{"compound": "rhombohedral VTe2H", "space_group": "R3m", "system": "Nb atom occupying a vanadium lattice site, substituted fraction x = 1/13", "method": "DFT-LDA", "remark": "doubtful: it includes the strain energy of another functional's geometry", "substitutional energy [eV]": -0.63}
{"compound": "tetragonal Ga9Hf2Mg", "space_group": "P4/mmm", "system": "Ta atom occupying a Hf lattice site, substituted fraction x = 1/8", "method": "r2SCAN meta-GGA", "substitutional energy [eV]": 1.36}
{"compound": "triclinic AlCa2GeP", "space_group": "P-1", "system": "Si atom occupying an Al lattice site, substituted fraction x = 1/6", "method": "DFT (PBEsol)", "substitutional energy [eV]": 0.65}
{"compound": "α-diplatinum silicide", "system": "Pb atom occupying a Pt lattice site, substituted fraction x = 1/16", "method": "SevenNet-0 (machine-learned potential)", "remark": "doubtful: it relaxed to a cell whose proportions differ from the given one's by over 8%", "substitutional energy [eV]": 3.03}
{"compound": "Ni3Ti-type Pd3Ti", "system": "Bi atom occupying a Ti lattice site (site 2 of 2), substituted fraction x = 1/12", "method": "r2SCAN meta-GGA", "substitutional energy [eV]": 2.06}
{"compound": "rhombohedral Ge2SiN4", "space_group": "R3m", "system": "B atom occupying a Si lattice site (4-fold site), substituted fraction x = 1/4", "method": "DFT-LDA", "remark": "doubtful: it includes the strain energy of another functional's geometry", "substitutional energy [eV]": 3.79}
{"compound": "orthorhombic Zn4PdBa2Ge3", "space_group": "C222", "system": "Ga atom occupying a Zn lattice site (site 1 of 3), substituted fraction x = 1/12", "method": "TM", "remark": "doubtful: it includes the strain energy of another functional's geometry", "substitutional energy [eV]": -0.20}
{"compound": "MnAu2", "space_group": "Pnma", "system": "Mo substituting for Mn, 1 in 8", "method": "HSE06 hybrid DFT", "remark": "doubtful: it includes the strain energy of another functional's geometry", "substitutional energy [eV]": 2.21}